Calculated properties

Sc₂Zr₃Zn₂ [R3m], (112̄0) slab, thickness t = 7.2 Å | r2SCAN+SOC (remark: doubtful: it includes the strain energy of another functional's geometry) | specific surface energy 1.6 J m-2
Sn₄S₅ [I4/m] | PBEsol | density of states N(E) averaged over approximately E_F ± 0.2 eV 0.409 states/eV per atom | G_Hill 21.50 GPa | VRH-averaged elastic modulus E 56.84 GPa | stiffness matrix element C11 93.61 GPa | stiffness matrix element C12 29.31 GPa | stiffness matrix element C13 29.58 GPa
Au2In2SnBi [R3m], (11-20) surface, 9.3 Å film | HSE06 | density of states N(E) averaged over approximately E_F ± 0.2 eV 0.427 states/eV per atom
MgTiZn₆ [P4/mmm], neutral vacant Mg site (VMg), 32-atom supercell, elemental reference states | HSE06 (remark: doubtful: it includes the strain energy of another functional's geometry) | E_f 0.9 eV